r2SCAN meta-GGA predicts that InP [F-43m, #216] (uniaxial deformation normal to the (100) planes, Poisson effect suppressed) has a separation of the indium–phosphorus neighbours most extended by the load at 33% applied tensile strain of 2.867 Å, a separation of the indium–phosphorus neighbours most extended by the load at 36% applied tensile strain of 2.897 Å, a separation of the indium–phosphorus neighbours most extended by the load at 39% applied tensile strain of 2.928 Å, a separation of the indium–phosphorus neighbours most extended by the load at 42% applied tensile strain of 2.959 Å and a separation of the indium–phosphorus neighbours most extended by the load at 45% applied tensile strain of 2.991 Å.